Computed values

Calculations on PdPt$_5$Cu$_4$ (#10) with MS1 (remark: doubtful: it includes the strain energy of another functional's geometry) yield an energy of mixing from Pt3Cu2 and Pd3Cu2 in the R-3m structure of -20.97 meV/atom.